Simulation summary

1. rhombohedral Na₂Pb(CO₃)₂ (#148): r2SCAN shifted to the HSE06 gap refractive index at 589 nm (E ⊥ c) 1.82, nc(589 nm) 1.66